Simulation summary

formula & space group & functional & formation energy [eV/atom] \\
\hline
CoGeOS & P2₁/m, #11 & r²SCAN+rVV10 & -0.62 \\
CsTlRuCl₆ & P312, #149 & r²SCAN+rVV10 & -1.23 \\
Tl3MnBr5 & I4/mcm & r²SCAN+U+rVV10 & -1.04 \\
YHfCo₂Zn & Imm2, #44 & DFT (r2SCAN) & -0.19 \\
In₅Ga & Cmmm, #65 & DFT (r2SCAN) & 0.04 \\
SrLaPd₂Sb₂ & P3̄m1, #164 & r²SCAN+rVV10 & -1.15 \\
CsAlP2Se7 & C2 & r²SCAN+rVV10 & -0.57 \\
Y₂CoRhAl₄ & Amm2, #38 & DFT (r2SCAN) & -0.69 \\
La₄GeSi & C2/c, #15 & DFT (r2SCAN) & -0.61 \\
Sc₅As₄S & I4/m, #87 & DFT (r2SCAN) & -1.73 \\
K₂Cr₂HAsO₁₀ & P3₂, #145 & DFT (r2SCAN) & -1.76 \\
Sc₃Cu₃Ge₂Si & P6̄2m, #189 & DFT (r2SCAN) & -0.71 \\
TlNpCl6 & P-31c & r²SCAN+U & -1.59 \\
GeI₃Br₄ & Amm2, #38 & r²SCAN+rVV10 & -0.38 \\
BaCu4Ga2 & I4/mcm & DFT (r2SCAN) & -0.17 \\
Ag₆Al & C2/m, #12 & DFT (r2SCAN) & -0.02 \\
VNiGe & Pnma, #62 & DFT (r2SCAN) & -0.40 \\
Cs₂CeMg₃Cl₁₂ & R3̄m, #166 & r²SCAN+rVV10 & -2.23 \\
Sc₂W₄Ga₃C₃ & C2/c, #15 & DFT (r2SCAN) & -0.36 \\
C₇H₇NO₄S & P2₁/c, #14 & r²SCAN+rVV10 & -0.24 \\
ScMgAu & P63/mmc & DFT (r2SCAN) & -0.66 \\
Ni₂RhCu₆ & P6̄m2, #187 & DFT (r2SCAN) & 0.09 \\
Cs₃CaCu₂F₉ & C2, #5 & r²SCAN+U & -2.82 \\
Cr₅RuRh₆ & Immm, #71 & DFT (r2SCAN) & -0.14 \\